DFT results

hybrid DFT (HSE06) run on O_i near the SiO₂/4H-SiC interface, polar (0001) and (000-1) faces, interface 1, SiO₂ against the Si face ((0001)) of 4H-SiC, 0.3 Å into the 4H-SiC, bonded to 1 C and 1 Si when charged 0, to 4 Si when charged -2 (remark: one site in one model; one charge is only metastable; its depth differs with its charge; this method missed its lab check) finished: trap energy E_T − E_V for the 0/-1 transition, with E_V of 4H-SiC = 6.09 eV, E_CBM − ε(0/-1) in 4H-SiC = -2.96 eV, (0/-1) charge transition level above the VBM of amorphous SiO₂ = 8.27 eV, trap depth below the conduction band of amorphous SiO₂, 0/-1 transition = -0.80 eV, trap energy E_T − E_V for the 0/-2 transition, with E_V of 4H-SiC = 3.57 eV, E_CBM − ε(0/-2) in 4H-SiC = -0.44 eV